ZrO2 in Pca21, interstitial Na by r2SCAN with HSE06 band edges + a polaron self-interaction correction (remark: the carriers may be the host's own; a lower state may be missing) -> zero-phonon line for hole capture in charge state 0 4.85 eV, Franck–Condon relaxation energy on hole trapping by the 0 charge state 0.98 eV, average phonon energy for hole capture in charge state 0 61 meV, lower-bound Huang-Rhys factor for capture of a hole by the defect with charge 0 16.2, classical hole capture barrier (q = 0) 3.79 eV, spectral width of the emission at T = 300 K (h⁺ capture, initial q = 0) 0.63 eV
4H-silicon carbide, Ga_C, substitutional site 2b, coordination number 4 with Si ligands, mean bond length at the site 1.88 Å by HSE06 (remark: not checked against measurements) -> zero-phonon line for hole capture in charge state -1 1.65 eV, Franck–Condon relaxation energy on hole trapping by the -1 charge state 0.35 eV, average phonon energy for hole capture in charge state -1 83 meV, lower-bound Huang-Rhys factor for capture of a hole by the defect with charge -1 4.2, classical hole capture barrier (q = -1) 1.20 eV, emission peak energy for radiative hole capture in charge state -1 1.30 eV